Ru (elemental ruthenium) (P6_3/mmc, #194), ordered alloy formed by replacing 1 out of every 16 Ru atoms with Sn, Ru15Sn (P-6m2), uncharged cell / r2SCAN meta-GGA (remark: good to about 1 Å³) / volume difference from the pure host crystal per tin atom: 6.2 Å^3